{"compound": "amorphous SiO2 with a surface F coverage of 4.1 nm⁻²", "system": "etch step (*O)2SiF2 + CF2(g) → (*O)SiF2-CF2-*O (CF2 inserting into the Si-O back bond; once the site has reacted with 1 HF), at a site with one Si that starts bonded to F at 1.56, F at 1.57, O at 1.60 and O at 1.60 Å, whose 1.60 Å bond breaks, 1.45 nm² cell", "method": "transition-state theory on HSE06-D3(BJ)//r2SCAN+rVV10 with a ωB97M-V cluster correction", "remark": "r2SCAN+rVV10 missed its lab check on barriers; one patch of a glass that a learned potential made; one site of one small amorphous model; the surface is metastable, as it has a lower form", "log10 of the rate of crossing the barrier in s⁻¹ (from the gas at 1 Torr, per free site, 25 °C)": -10.4, "log10 of the rate of crossing the barrier in s⁻¹ (from the gas at 1 Torr, per free site, 250 °C)": -5.6, "log10 of the rate of crossing the barrier in s⁻¹ (from the gas at 1 Torr, per free site, 600 °C)": -2.8, "log10 of the rate constant of crossing the barrier in s⁻¹ (from the adsorbed state, 25 °C)": -3.6, "log10 of the rate constant of crossing the barrier in s⁻¹ (from the adsorbed state, 250 °C)": 2.4}